Simulation summary

Task: estimate the rev-vdW-DF2 result for the reaction H2* → 2 H* on Mo(321) precovered with 1.8 PhEt per nm² (1.67 nm² cell, PhEt: ethylbenzene) (remark: this method missed its lab check on clean surfaces' barriers; the clean surface's cell may differ in width).
Answer: coverage-induced shift of the transition-state energy from its clean-surface value, both relative to the gas phase 0.09 eV

Q: What does optB88-vdW//rev-vdW-DF2 give for the reaction RhCl(PF3)2* → RhCl(PF3)* + PF3* on Rh(111) precovered with 23.5 B per nm² (1.57 nm² cell) (remark: the same calculation in rev-vdW-DF2 missed its lab check on clean surfaces' barriers; the layer has a lower arrangement that the search missed; the barrier may be far too high, as the path may not begin at the reactant's lowest pose; the surface itself rearranges; the search may have missed a lower arrangement of the layer; the clean surface's value is doubtful)?
A: The coverage-induced shift of the transition-state energy from its clean-surface value, both relative to the gas phase is 0.10 eV.

Task: estimate the RPBE//rev-vdW-DF2 result for the surface reaction Ru(acac)2(CO)2* -> Ru(CH3C(O)CHC(CH2)O)(acac)(CO)2* + H* on the (0001) surface of Ru precovered with 5.7 CO per nm² (1.59 nm² cell, acac: acetylacetonate).
Answer: coverage-induced shift of the transition-state energy from its clean-surface value, both relative to the gas phase 1.49 eV

Task: estimate the optB88-vdW//rev-vdW-DF2 result for the elementary step Ir(MeNC(Me)NMe)(CO)2* → Ir(CH3NC(CH3)NCH2)(CO)2* + H* on a CN-precovered (6.2 nm⁻²) Ir(111) slab (1.61 nm² cell, Me-amd: N,N'-dimethylacetamidinate) (remark: the same calculation in rev-vdW-DF2 missed its lab check on clean surfaces' barriers; the layer rearranges into a higher form than its reference, and a lower one may exist; the search may have missed a lower arrangement of the layer; it binds differently on the clean surface; the clean surface's cell may differ in width; the top lies below the separated reactants or products).
Answer: coverage-induced shift of the transition-state energy from its clean-surface value, both relative to the gas phase -0.43 eV